Simulation summary

BeAl2Ta2O9 (space group Cc, #9) by r²SCAN => heat of formation -3.09 eV per atom